Relaxed structures from a DFT study of Cl on S's site at the Zn core of the 30° Shockley partial in ZnS (F-43m)

They can include metastable forms and reference structures, such as a clean host or a free molecule. Learned potentials proposed many of the starting structures, and made any amorphous part.

The defect in the perfect supercell (ClS287Zn288, charge +1), relaxed in r2SCAN:
576
Lattice="19.8046 -18.672 0 19.8046 18.672 0 0 0 15.2456" pbc="T T T"
S 19.805 -16.338 0
Zn 22.008 -15.559 0
S 15.405 -13.222 0
S 22.005 -13.226 0
Zn 24.205 -12.451 0
Zn 17.607 -12.443 0.001
S 11.004 -10.111 0
S 17.605 -10.112 0
S 24.204 -10.115 0
Zn 13.205 -9.332 0
Zn 19.804 -9.335 0
Zn 26.4 -9.344 0.003
S 13.204 -7 0
S 19.805 -7.001 0
S 26.404 -7.004 0
Zn 8.805 -6.222 0
Zn 15.404 -6.222 0
Zn 22.002 -6.225 0
Zn 28.595 -6.243 0.021
S 8.804 -3.889 0
S 15.405 -3.888 0
S 22.005 -3.891 -0.001
S 35.216 -3.9 0.016
Zn 4.407 -3.112 0
Zn 11.004 -3.111 0
Zn 17.604 -3.111 0
Zn 24.197 -3.11 0.001
S 4.402 -0.778 0
S 11.004 -0.776 0
S 17.606 -0.777 -0.001
S 24.206 -0.778 -0.001
S 37.409 -0.779 0
Zn 0.009 0.003 0.001
Zn 6.604 -0.001 0
Zn 13.204 -0.001 0
Zn 19.804 0 -0.001
Zn 26.396 0.009 0.005
Zn 33.024 0.019 0.021
S 6.602 2.334 0
S 13.205 2.335 -0.001
S 19.807 2.334 -0.001
S 26.408 2.336 -0.001
S 33.011 2.339 0
Zn 8.803 3.109 0
Zn 15.405 3.109 -0.001
Zn 22.006 3.112 0
Zn 28.604 3.121 0
Zn 35.215 3.123 0.003
S 8.803 5.446 0
S 15.406 5.446 -0.001
S 22.009 5.445 -0.001
S 28.609 5.449 -0.001
Zn 11.003 6.216 0
Zn 17.609 6.217 0
Zn 24.208 6.225 0
Zn 30.809 6.23 0
S 11.004 8.559 -0.001
S 17.61 8.555 0
S 24.209 8.558 0
Zn 13.211 9.309 0.007
Zn 19.813 9.331 0
Zn 26.41 9.338 0
S 13.215 11.669 0.015
S 19.81 11.668 0.001
S 26.409 11.671 0
Zn 22.015 12.447 0
S 22.007 14.781 0
Zn 17.635 15.563 0.009
Zn 30.703 -3.034 0.187
Zn 18.711 -15.555 1.907
S 18.705 -13.224 1.906
S 25.305 -13.227 1.905
Zn 14.306 -12.441 1.907
Zn 20.906 -12.447 1.906
S 14.305 -10.111 1.906
S 20.904 -10.114 1.906
S 27.505 -10.117 1.906
Zn 9.905 -9.332 1.906
Zn 16.505 -9.332 1.906
Zn 23.103 -9.338 1.907
S 9.904 -7 1.906
S 16.505 -7 1.906
S 23.104 -7.003 1.905
S 29.705 -7.01 1.911
Zn 12.104 -6.221 1.906
Zn 18.703 -6.223 1.906
Zn 25.299 -6.229 1.909
Zn 31.896 -6.244 1.923
S 5.503 -3.89 1.906
S 12.104 -3.888 1.906
S 18.705 -3.889 1.905
S 25.303 -3.893 1.905
S 31.924 -3.9 1.915
Zn 7.705 -3.111 1.906
Zn 14.304 -3.111 1.905
Zn 20.903 -3.111 1.906
Zn 27.487 -3.11 1.919
Zn 34.124 -3.093 1.923
S 1.102 -0.778 1.906
S 7.703 -0.777 1.906
S 14.305 -0.777 1.905
S 20.907 -0.778 1.905
S 27.511 -0.779 1.902
S 34.116 -0.772 1.912
Zn 3.306 0.001 1.906
Zn 9.904 -0.001 1.906
Zn 16.505 -0.001 1.905
Zn 23.103 0.002 1.907
Zn 29.7 0.02 1.919
Zn 36.324 0.01 1.91
S 3.301 2.334 1.906
S 9.903 2.335 1.905
S 16.506 2.334 1.905
S 23.108 2.334 1.905
S 29.711 2.341 1.904
S 36.312 2.337 1.906
Zn 5.503 3.11 1.906
Zn 12.104 3.108 1.905
Zn 18.706 3.11 1.905
Zn 25.305 3.116 1.907
Zn 31.912 3.123 1.909
S 12.104 5.446 1.905
S 18.708 5.445 1.905
S 25.309 5.447 1.905
S 31.91 5.45 1.905
Zn 7.7 6.217 1.906
Zn 14.307 6.214 1.906
Zn 20.909 6.222 1.905
Zn 27.508 6.228 1.906
S 14.309 8.555 1.909
S 20.909 8.556 1.905
S 27.509 8.559 1.906
Zn 9.899 9.32 1.91
Zn 16.514 9.327 1.907
Zn 23.111 9.335 1.906
S 16.51 11.667 1.907
S 23.109 11.669 1.906
Zn 18.717 12.443 1.907
Zn 25.311 12.449 1.906
S 18.711 14.778 1.91
Zn 20.917 15.561 1.907
S 19.807 -16.337 3.812
Zn 22.009 -15.559 3.812
S 15.405 -13.223 3.812
S 22.005 -13.226 3.811
Zn 24.206 -12.45 3.812
Zn 17.607 -12.444 3.812
S 11.004 -10.111 3.811
S 17.605 -10.112 3.812
S 24.205 -10.115 3.811
Zn 13.205 -9.332 3.812
Zn 19.804 -9.335 3.812
Zn 26.403 -9.342 3.813
S 13.204 -7 3.811
S 19.805 -7.001 3.811
S 26.405 -7.004 3.811
Zn 8.805 -6.222 3.811
Zn 15.404 -6.221 3.811
Zn 22.002 -6.225 3.811
Zn 28.599 -6.229 3.819
S 8.803 -3.889 3.811
S 15.405 -3.888 3.811
S 22.006 -3.891 3.811
S 28.611 -3.892 3.809
S 35.215 -3.893 3.813
Zn 4.407 -3.112 3.812
Zn 11.004 -3.111 3.811
Zn 17.604 -3.111 3.811
Zn 24.2 -3.111 3.814
Zn 30.805 -3.108 3.829
S 4.402 -0.778 3.811
S 11.003 -0.777 3.811
S 17.606 -0.777 3.811
S 24.209 -0.779 3.81
S 30.813 -0.779 3.809
S 37.414 -0.778 3.812
Zn 0.009 0.003 3.813
Zn 6.604 -0.001 3.811
Zn 13.204 -0.001 3.811
Zn 19.805 0 3.811
Zn 26.404 0.003 3.812
Zn 33.011 0.012 3.819
S 6.602 2.334 3.811
S 13.205 2.334 3.811
S 19.808 2.334 3.811
S 26.41 2.333 3.81
S 33.011 2.338 3.812
Zn 8.803 3.108 3.811
Zn 15.406 3.108 3.811
Zn 22.006 3.112 3.811
Zn 28.606 3.119 3.814
Zn 35.214 3.12 3.813
S 8.803 5.445 3.811
S 15.407 5.445 3.811
S 22.009 5.445 3.811
S 28.61 5.448 3.811
Zn 11.003 6.216 3.812
Zn 17.608 6.219 3.811
Zn 24.208 6.225 3.811
Zn 30.809 6.23 3.812
S 11.005 8.555 3.812
S 17.609 8.556 3.812
S 24.209 8.557 3.811
Zn 13.205 9.325 3.814
Zn 19.812 9.332 3.811
Zn 26.41 9.338 3.811
S 13.209 11.666 3.812
S 19.809 11.668 3.812
S 26.409 11.67 3.811
Zn 15.412 12.443 3.813
Zn 22.013 12.447 3.812
S 22.009 14.781 3.812
Zn 17.616 15.563 3.815
Zn 18.71 -15.556 5.717
S 18.705 -13.225 5.717
S 25.306 -13.227 5.717
Zn 14.306 -12.442 5.717
Zn 20.906 -12.447 5.717
S 14.304 -10.111 5.717
S 20.905 -10.114 5.717
S 27.507 -10.116 5.716
Zn 9.904 -9.332 5.717
Zn 16.505 -9.333 5.717
Zn 23.103 -9.338 5.717
S 9.904 -7 5.717
S 16.504 -7 5.717
S 23.105 -7.003 5.716
S 29.709 -7.006 5.716
Zn 12.104 -6.221 5.717
Zn 18.703 -6.223 5.717
Zn 25.3 -6.226 5.716
Zn 31.907 -6.233 5.716
S 5.504 -3.89 5.717
S 12.104 -3.888 5.717
S 18.705 -3.889 5.717
S 25.309 -3.892 5.716
S 31.917 -3.896 5.716
Zn 7.705 -3.112 5.717
Zn 14.304 -3.111 5.717
Zn 20.902 -3.112 5.716
Zn 27.502 -3.111 5.716
Zn 34.117 -3.107 5.716
S 1.103 -0.778 5.717
S 7.703 -0.778 5.717
S 14.305 -0.777 5.717
S 20.908 -0.778 5.716
S 27.511 -0.78 5.716
S 34.114 -0.777 5.716
Zn 3.306 0.001 5.717
Zn 9.904 -0.001 5.717
Zn 16.505 -0.001 5.716
Zn 23.105 0.001 5.716
Zn 29.706 0.005 5.715
Zn 36.317 0.007 5.717
S 3.302 2.334 5.717
S 9.903 2.334 5.717
S 16.506 2.334 5.716
S 23.109 2.333 5.716
S 29.711 2.334 5.716
S 36.312 2.336 5.717
Zn 5.503 3.11 5.717
Zn 12.104 3.107 5.717
Zn 18.706 3.11 5.716
Zn 25.307 3.114 5.716
Zn 31.909 3.121 5.716
S 12.105 5.444 5.716
S 18.708 5.445 5.716
S 25.309 5.445 5.716
S 31.91 5.449 5.717
Zn 7.701 6.219 5.717
Zn 14.306 6.217 5.716
Zn 20.909 6.221 5.716
Zn 27.508 6.228 5.717
S 14.308 8.555 5.716
S 20.91 8.556 5.716
S 27.509 8.559 5.717
Zn 9.9 9.327 5.716
Zn 16.51 9.33 5.716
Zn 23.111 9.335 5.717
S 16.508 11.668 5.716
S 23.109 11.669 5.717
Zn 18.713 12.445 5.717
Zn 25.311 12.448 5.717
S 18.709 14.78 5.717
Zn 20.914 15.561 5.717
S 19.806 -16.337 7.623
Zn 22.009 -15.559 7.622
S 15.405 -13.223 7.623
S 22.005 -13.226 7.623
Zn 24.205 -12.45 7.622
Zn 17.606 -12.444 7.622
S 11.004 -10.112 7.623
S 17.604 -10.112 7.623
S 24.205 -10.115 7.622
Zn 13.204 -9.332 7.623
Zn 19.804 -9.335 7.622
Zn 26.402 -9.342 7.62
S 13.204 -7 7.623
S 19.804 -7.002 7.622
S 26.405 -7.005 7.621
Zn 8.805 -6.222 7.623
Zn 15.404 -6.222 7.623
Zn 22.002 -6.225 7.621
Zn 28.598 -6.229 7.613
S 8.803 -3.889 7.623
S 15.405 -3.888 7.623
S 22.005 -3.891 7.622
S 28.61 -3.892 7.623
S 35.214 -3.892 7.62
Zn 4.407 -3.112 7.623
Zn 11.004 -3.111 7.623
Zn 17.604 -3.111 7.622
Zn 24.2 -3.111 7.618
Zn 30.804 -3.109 7.603
S 4.402 -0.778 7.623
S 11.003 -0.777 7.623
S 17.606 -0.777 7.622
S 24.209 -0.779 7.622
S 30.812 -0.779 7.623
S 37.413 -0.778 7.621
Zn 0.009 0.003 7.622
Zn 6.604 -0.001 7.623
Zn 13.204 -0.001 7.623
Zn 19.805 0 7.621
Zn 26.404 0.003 7.619
Zn 33.011 0.011 7.613
S 6.602 2.334 7.623
S 13.205 2.334 7.623
S 19.808 2.333 7.622
S 26.41 2.333 7.622
S 33.011 2.338 7.621
Zn 8.803 3.108 7.622
Zn 15.405 3.108 7.622
Zn 22.006 3.112 7.621
Zn 28.606 3.119 7.619
Zn 35.213 3.119 7.621
S 8.803 5.445 7.622
S 15.407 5.444 7.621
S 22.009 5.445 7.622
S 28.609 5.448 7.622
Zn 11.003 6.216 7.621
Zn 17.608 6.219 7.621
Zn 24.208 6.224 7.622
Zn 30.809 6.23 7.622
S 11.005 8.555 7.621
S 17.609 8.556 7.621
S 24.209 8.557 7.622
Zn 13.205 9.325 7.618
Zn 19.812 9.332 7.622
Zn 26.41 9.338 7.623
S 13.208 11.666 7.62
S 19.809 11.667 7.621
S 26.409 11.67 7.623
Zn 15.411 12.443 7.619
Zn 22.013 12.447 7.622
S 22.009 14.781 7.622
Zn 17.616 15.563 7.619
Zn 18.71 -15.555 9.527
S 18.705 -13.224 9.528
S 25.305 -13.227 9.528
Zn 14.306 -12.441 9.527
Zn 20.906 -12.447 9.528
S 14.304 -10.111 9.529
S 20.904 -10.114 9.528
S 27.505 -10.117 9.527
Zn 9.904 -9.333 9.528
Zn 16.505 -9.333 9.528
Zn 23.102 -9.339 9.527
S 9.904 -7 9.529
S 16.504 -7 9.528
S 23.103 -7.004 9.528
S 29.705 -7.01 9.521
Zn 12.104 -6.221 9.529
Zn 18.703 -6.223 9.528
Zn 25.298 -6.229 9.523
Zn 31.895 -6.244 9.508
S 5.503 -3.89 9.529
S 12.104 -3.888 9.529
S 18.705 -3.889 9.528
S 25.301 -3.893 9.527
S 31.923 -3.901 9.518
Zn 7.705 -3.111 9.529
Zn 14.304 -3.111 9.528
Zn 20.903 -3.112 9.527
Zn 27.485 -3.11 9.512
Zn 34.123 -3.092 9.509
S 1.102 -0.779 9.529
S 7.703 -0.777 9.529
S 14.305 -0.777 9.528
S 20.907 -0.778 9.527
S 27.51 -0.78 9.529
S 34.115 -0.772 9.521
Zn 3.306 0 9.529
Zn 9.904 -0.001 9.529
Zn 16.505 -0.001 9.528
Zn 23.103 0.001 9.525
Zn 29.699 0.02 9.512
Zn 36.324 0.01 9.523
S 3.301 2.334 9.529
S 9.903 2.334 9.528
S 16.506 2.334 9.528
S 23.108 2.334 9.527
S 29.71 2.34 9.528
S 36.311 2.337 9.528
Zn 5.503 3.11 9.528
Zn 12.104 3.108 9.528
Zn 18.706 3.109 9.527
Zn 25.305 3.116 9.526
Zn 31.911 3.123 9.524
S 12.104 5.446 9.528
S 18.708 5.445 9.527
S 25.309 5.446 9.528
S 31.91 5.45 9.528
Zn 7.7 6.217 9.527
Zn 14.306 6.214 9.526
Zn 20.909 6.221 9.527
Zn 27.508 6.228 9.527
S 14.31 8.555 9.523
S 20.909 8.556 9.528
S 27.509 8.559 9.528
Zn 9.899 9.319 9.523
Zn 16.514 9.327 9.526
Zn 23.111 9.335 9.528
S 16.51 11.667 9.525
S 23.109 11.669 9.528
Zn 18.717 12.442 9.526
Zn 25.311 12.448 9.528
S 18.711 14.778 9.523
Zn 20.917 15.561 9.527
Zn 30.696 -3.034 11.241
S 19.805 -16.338 11.434
Zn 22.008 -15.56 11.434
S 15.405 -13.222 11.434
S 22.004 -13.226 11.434
Zn 24.204 -12.451 11.433
Zn 17.607 -12.444 11.434
S 11.004 -10.112 11.434
S 17.604 -10.112 11.434
S 24.203 -10.116 11.434
Zn 13.205 -9.332 11.434
Zn 19.804 -9.335 11.434
Zn 26.4 -9.345 11.43
S 13.204 -7 11.434
S 19.804 -7.002 11.434
S 26.402 -7.005 11.433
Zn 8.805 -6.222 11.434
Zn 15.404 -6.222 11.434
Zn 22.001 -6.225 11.433
Zn 28.594 -6.244 11.411
S 8.804 -3.889 11.434
S 15.405 -3.888 11.434
S 22.005 -3.891 11.434
S 28.591 -3.901 11.439
S 35.216 -3.901 11.415
Zn 4.407 -3.112 11.434
Zn 11.004 -3.111 11.434
Zn 17.604 -3.111 11.434
Zn 24.197 -3.11 11.432
S 4.402 -0.778 11.435
S 11.004 -0.777 11.434
S 17.606 -0.777 11.434
S 24.206 -0.778 11.433
S 30.813 -0.761 11.439
S 37.409 -0.779 11.434
Zn 0.009 0.003 11.434
Zn 6.604 -0.001 11.434
Zn 13.204 -0.001 11.434
Zn 19.804 0 11.433
Zn 26.396 0.008 11.427
Zn 33.023 0.018 11.412
S 6.602 2.334 11.434
S 13.205 2.335 11.434
S 19.807 2.334 11.433
S 26.408 2.336 11.433
S 33.01 2.339 11.433
Zn 8.803 3.109 11.434
Zn 15.405 3.108 11.434
Zn 22.006 3.112 11.433
Zn 28.604 3.121 11.432
Zn 35.215 3.122 11.431
S 8.802 5.446 11.434
S 15.406 5.446 11.433
S 22.009 5.445 11.433
S 28.609 5.449 11.434
Zn 11.003 6.215 11.433
Zn 17.609 6.217 11.433
Zn 24.208 6.225 11.433
Zn 30.809 6.23 11.434
S 11.004 8.559 11.433
S 17.61 8.555 11.432
S 24.209 8.558 11.434
Zn 13.21 9.309 11.424
Zn 19.813 9.331 11.433
Zn 26.41 9.338 11.434
S 13.215 11.669 11.416
S 19.81 11.667 11.432
S 26.409 11.671 11.434
Zn 15.432 12.428 11.436
Zn 22.015 12.447 11.433
S 22.007 14.781 11.434
Zn 17.635 15.563 11.424
Zn 18.713 -15.553 13.34
S 18.705 -13.224 13.34
S 25.304 -13.227 13.34
Zn 14.306 -12.441 13.34
Zn 20.906 -12.447 13.34
S 14.304 -10.111 13.34
S 20.904 -10.114 13.34
S 27.5 -10.117 13.339
Zn 9.904 -9.332 13.34
Zn 16.505 -9.333 13.34
Zn 23.103 -9.338 13.34
S 9.904 -7 13.34
S 16.504 -7 13.34
S 23.105 -7.003 13.339
S 29.688 -7.003 13.339
Zn 31.908 -6.464 13.338
Zn 12.104 -6.221 13.34
Zn 18.703 -6.223 13.34
Zn 25.299 -6.227 13.339
S 5.503 -3.89 13.34
S 12.104 -3.888 13.34
S 18.705 -3.889 13.34
S 25.304 -3.892 13.339
Cl 31.91 -3.89 13.338
Zn 7.705 -3.111 13.34
Zn 14.304 -3.111 13.34
Zn 20.902 -3.111 13.339
Zn 27.483 -3.094 13.34
Zn 34.344 -3.029 13.339
S 1.101 -0.779 13.34
S 7.703 -0.777 13.34
S 14.305 -0.777 13.34
S 20.906 -0.778 13.339
S 27.501 -0.773 13.338
S 34.105 -0.758 13.339
Zn 3.305 0 13.34
Zn 9.904 -0.001 13.34
Zn 16.505 -0.001 13.339
Zn 23.102 0.002 13.339
Zn 29.683 0.019 13.339
Zn 36.332 0.021 13.339
S 3.3 2.333 13.34
S 9.903 2.335 13.34
S 16.506 2.334 13.339
S 23.108 2.334 13.339
S 29.71 2.339 13.339
S 36.31 2.342 13.34
Zn 5.502 3.109 13.34
Zn 12.104 3.108 13.339
Zn 18.707 3.109 13.339
Zn 25.304 3.116 13.339
Zn 31.91 3.122 13.339
S 12.104 5.447 13.339
S 18.708 5.445 13.339
S 25.309 5.447 13.339
S 31.91 5.449 13.34
Zn 7.699 6.215 13.339
Zn 14.306 6.216 13.339
Zn 20.909 6.221 13.339
Zn 27.507 6.229 13.34
S 14.306 8.559 13.339
S 20.909 8.556 13.339
S 27.509 8.56 13.34
Zn 9.891 9.309 13.339
Zn 16.515 9.32 13.339
Zn 23.111 9.335 13.34
S 16.516 11.662 13.339
S 23.109 11.669 13.34
Zn 18.724 12.444 13.339
Zn 25.311 12.448 13.34
S 18.706 14.78 13.339
Zn 20.915 15.561 13.34
S 28.597 -3.9 15.239
S 30.814 -0.76 15.238
Zn 15.432 12.429 15.242
